Simulation summary

ωB97X-D3(BJ) run on gas-phase conversion of Nb(CH3O)2Cl3 to Nb(CH3O)3Cl2 via protonolysis by CH3OH with release of HCl finished: d(Nb-Cl) for the reacting bond of reactant 1 = 2.34 Å, MBO of the reacting Nb–Cl bond in reactant 1 = 0.92, q_Hirshfeld(Nb) in the first reactant = 0.82 e, d(H–O) of the reacting bond in the second reactant = 0.96 Å, Mayer bond order of the second reactant's reacting hydrogen–oxygen bond = 0.98